Computed values

MgBeSe2 (Cm) by r2SCAN (remark: without LO-TO splitting) → highest-frequency Γ mode without LO–TO splitting 501 cm-1